Compound & Symmetry & Case & Theory & Remark & Result \\
\hline
Bi substituting for Ta in amorphous Ni50Ta50 & - & averaged over sites & DFT-r2SCAN & a learned potential made the glass & atoms-in-molecules (AIM) charge on Bi -0.44 e; V_Bader(Bi) 21.0 Å³; local magnetic moment of Bi 0 μB; d_min(Bi–X), X = any neighbouring atom 2.51 Å \\
tetragonal WSi2 & I4/mmm, #139 & vacancy-assisted Bi migration, occupying the Si lattice site, associated with a missing Si atom & DFT-r2SCAN & - & Bader atomic charge of bismuth in the transition-state configuration 0.00 e; transition-state bismuth magnetic moment 0 μB; relaxation volume at the saddle point 12.5 Å³; shortest Bi-W interatomic distance at the saddle point 2.67 Å; shortest Bi-Si interatomic distance at the saddle point 2.70 Å \\
Bi substituting for Ni in amorphous Ni50Zr50 & - & averaged over sites & DFT-r2SCAN & a learned potential made the glass & atoms-in-molecules (AIM) charge on Bi -1.34 e; V_Bader(Bi) 28.7 Å³; local magnetic moment of Bi 0 μB; d_min(Bi–X), X = any neighbouring atom 2.66 Å \\
cubic NiAl & Pm-3m, #221 & vacancy-assisted Bi migration, starting from Bi_Ni + V_Ni, lowest-energy pair with Bi moved to the Al site & DFT-r2SCAN & - & Q_Bader(Bi), lowest-energy state -0.39 e; magnetic moment of the bismuth atom in the minimum-energy configuration 0 μB; defect relaxation volume in the ground state 15.7 Å³; shortest Bi-Ni distance in the lowest-energy state 2.55 Å; shortest Bi-Al distance in the lowest-energy state 2.81 Å \\